DFT results

* Cu2CdSnSSe3 (Cm), uniaxial [010] strain of +3%: optPBE-vdW (remark: without LO-TO splitting) maximum zone-center phonon frequency (no LO-TO splitting) 282 cm-1
* SnGe3C2 (P3m1), at 7.5 GPa: HSE06 hybrid DFT (remark: without LO-TO splitting) maximum zone-center phonon frequency (no LO-TO splitting) 722 cm-1
* La2O2ClI (P4mm): r2SCAN meta-GGA (remark: without LO-TO splitting) maximum zone-center phonon frequency (no LO-TO splitting) 464 cm-1
* HgZn3S4 (Amm2): DFT (PBEsol) (remark: without LO-TO splitting) maximum zone-center phonon frequency (no LO-TO splitting) 331 cm-1